Computed values

ordered CdSe0.5Te0.5(11-20) (No. 156), film thickness 4.5 Å / MS2 (remark: doubtful: it includes the strain energy of another functional's geometry) / surface energy per unit area: 0.22 J m-2
Ti3NbN4 (R-3m), (11-20) surface, 6.0 Å film / DFT (LDA) / surface energy per unit area: 3.11 J m-2
MnNi4(110) (No. 139), film thickness 3.4 Å / PET-OMat-S (machine-learned potential) / surface energy per unit area: 2.15 J m-2
rutile-type O2Ru(001), film thickness 9.4 Å / MACE-MPA-0 (machine-learned potential) / surface energy per unit area: 1.67 J m-2
Cu3Au-type TiZn3(111), film thickness 11.1 Å / MS2 (remark: doubtful: it includes the strain energy of another functional's geometry) / surface energy per unit area: 1.70 J m-2
Cu4Ni(100) (No. 12), film thickness 7.1 Å / EAM (force field) / surface energy per unit area: 2.32 J m-2
LiNiP (P4/nmm), (100) surface, 9.3 Å film / DFT-PBE / surface energy per unit area: 0.91 J m-2
GaAl4Sb5 (Imm2), (100) surface, 6.5 Å film / DFT-r2SCAN / surface energy per unit area: 0.66 J m-2
Fe3Ni2(110) (No. 139), film thickness 7.1 Å / EAM (force field) / surface energy per unit area: 1.66 J m-2
Ge2SnTe3(010) (No. 8), film thickness 8.5 Å / DFT-PBEsol / surface energy per unit area: 0.30 J m-2
ZrCuSi2 (P4/nmm), (100) surface, 7.3 Å film / DFT-r2SCAN (remark: doubtful: it includes the strain energy of another functional's geometry) / surface energy per unit area: 2.00 J m-2
CN4Si2(100) (No. 41), film thickness 5.5 Å / optB88-vdW (remark: doubtful: it includes the strain energy of another functional's geometry) / surface energy per unit area: 1.47 J m-2
AuGa(001) (No. 62), film thickness 6.5 Å / optB88-vdW (remark: doubtful: it includes the strain energy of another functional's geometry) / surface energy per unit area: 0.85 J m-2
Ge2HfSi2Ti(100) (No. 5), film thickness 4.3 Å / DFT-PBE (remark: doubtful: it includes the strain energy of another functional's geometry) / surface energy per unit area: 1.31 J m-2
Ni3Pt(100) (No. 12), film thickness 12.7 Å / DFT-PBE / surface energy per unit area: 1.79 J m-2
Ti2VCN2 (P3m1), (11-20) surface, 7.4 Å film / SevenNet-l3i5 (machine-learned potential) / surface energy per unit area: 2.50 J m-2